Calculated properties

crystal & symmetry & system & method & remark & result \\
\hline
carbon & Fd$\bar{3}$m & tin-vacancy complex (V$_\text{C}$–Sn$_\text{C}$), total magnetization (μB): 1 for q = +1, 2 for q = 0 & r2SCAN & from an extrapolated curve; such barriers missed their lab check, and real ones can be far lower & classical capture barrier from the configuration-coordinate curves (hole capture at charge 0) 1.79 eV; Marcus capture barrier (hole capture at charge 0) 1.69 eV \\
elemental silicon & - & substitutional oxygen (O$_\text{Si}$), total magnetization (μB): 0 for q = 0, 1 for q = -1 & DD-r²SCAN & it has rearranged away from the named sites; such barriers missed their lab check, and real ones can be far lower & classical capture barrier from the configuration-coordinate curves (electron capture at charge 0) 0.06 eV; Marcus capture barrier (electron capture at charge 0) 0.08 eV; Marcus capture barrier (hole capture at charge -1) 0.83 eV \\